At the r2SCAN level, BaTeO3 [Pna21] shows an optical dielectric constant calculated with r2SCAN of 3.80.
According to r2SCAN, Cs2PtSe2 [Immm] has an optical dielectric constant calculated with r2SCAN of 5.65.
At the r2SCAN level, Sr(SCN)2 [C2/m] shows an optical dielectric constant calculated with r2SCAN of 3.19.
At the r2SCAN level, K2SiAs2 [Ibam] shows an optical dielectric constant calculated with r2SCAN of 5.63.
At the r2SCAN level, Mg3Ga4Se4S5 [P-3m1] shows an optical dielectric constant calculated with r2SCAN of 5.71.
At the r2SCAN level, InHI2 [Immm] shows an optical dielectric constant calculated with r2SCAN of 5.24.
According to r2SCAN, RhBr3 [C2/m] has an optical dielectric constant calculated with r2SCAN of 6.18.
According to r2SCAN, rhombohedral KIO3 has an optical dielectric constant calculated with r2SCAN of 3.41.
According to r2SCAN, LiGaTiS4 [I-4] has an optical dielectric constant calculated with r2SCAN of 5.47.
According to r2SCAN, Ba2MgUO6 [Fm-3m] has an optical dielectric constant calculated with r2SCAN of 4.07.
According to r2SCAN, SbPO4 [P21/m] has an optical dielectric constant calculated with r2SCAN of 3.39.
At the r2SCAN level, Ca4BiO(BO3)3 [Cm] shows an optical dielectric constant calculated with r2SCAN of 3.35.
At the r2SCAN level, HgAl2Te4 [I-42m] shows an optical dielectric constant calculated with r2SCAN of 8.44.
According to r2SCAN, KCuZrSe3 [Cmmm] has an optical dielectric constant calculated with r2SCAN of 8.47.
According to r2SCAN, RbCaBr3 [Pnma] has an optical dielectric constant calculated with r2SCAN of 2.82.
According to r2SCAN, Li2TlAlS4 [I-42m] has an optical dielectric constant calculated with r2SCAN of 5.10.
According to r2SCAN, demicheleite-(Br) (BiSBr) [Pnma] has an optical dielectric constant calculated with r2SCAN of 7.32.
According to r2SCAN, RbBr3 [P2/m] has an optical dielectric constant calculated with r2SCAN of 7.01.
At the r2SCAN level, Zn5Sb2Br4 [C2] shows an optical dielectric constant calculated with r2SCAN of 5.84.
At the r2SCAN level, Cs2Nb3ReO12 [R3m] shows an optical dielectric constant calculated with r2SCAN of 4.83.
According to r2SCAN, CsTa(BO3)2 [R-3m] has an optical dielectric constant calculated with r2SCAN of 3.17.
According to r2SCAN, ScPS4 [P-1] has an optical dielectric constant calculated with r2SCAN of 5.43.
According to r2SCAN, NaLi2NbSe4 [C2] has an optical dielectric constant calculated with r2SCAN of 7.13.
According to r2SCAN, ordered Ba0.5Ca0.5CO3 [R-3] has an optical dielectric constant calculated with r2SCAN of 2.64.
According to r2SCAN, AgZn2GaTe4 [P-42m] has an optical dielectric constant calculated with r2SCAN of 9.24.
According to r2SCAN, Ba2SeO5 [I4mm] has an optical dielectric constant calculated with r2SCAN of 3.18.
At the r2SCAN level, CdInGaS4 [R3m] shows an optical dielectric constant calculated with r2SCAN of 5.92.
At the r2SCAN level, HgCdGeTe4 [I-4] shows an optical dielectric constant calculated with r2SCAN of 11.25.
According to r2SCAN, defect chalcopyrite CdGa2Te4 has an optical dielectric constant calculated with r2SCAN of 8.71.
According to r2SCAN, ordered Na0.5Li1.5ZnCl4 [P21/m] has an optical dielectric constant calculated with r2SCAN of 2.78.
At the r2SCAN level, RbAuSe [Cmcm] shows an optical dielectric constant calculated with r2SCAN of 4.58.
According to r2SCAN, SrGeI4 [P21/m] has an optical dielectric constant calculated with r2SCAN of 4.82.